DFT results

Formula & Case & Theory & Remark & ¹⁷O quadrupolar coupling constant C_Q [MHz] \\
\hline
reduced-density amorphous InGaZnO$_{4}$ (ρ = 5.24 g cm⁻³) & O atom (bonded to 2 Ga and 1 Zn at 1.84 to 1.93 Å), quenched sample no. 1, free of defects & HSE06 on r2SCAN geometries & such values missed their lab check; a learned potential made the glass & 4.84 \\